rutile (TiO2), Ta_Ti defect, charge 0, spin 1/2, about C2v symmetry, nucleus: Ti with 6 O at 2.00 to 2.03 Å, with the most spin | DFT-HSE06 (remark: the defect's images may have set the spin's place) | Voronoi atomic spin population ρ 0.708 electrons | s-orbital spin population in the atom's PAW sphere 0.007 electrons | atomic p spin population ρp (PAW sphere) 0.006 electrons | d contribution to the site's PAW-sphere spin magnetisation 0.688 electrons